First-principles data

compound & space group & case & theory & electronic density of states near the Fermi level (within about 0.2 eV) [states/eV per atom] & mean carrier speed at the Fermi energy [10⁵ m/s] \\
\hline
Zn3Al & C2/m & -2% biaxial strain in the (010) plane & optB88-vdW & 0.278 & 13.72 \\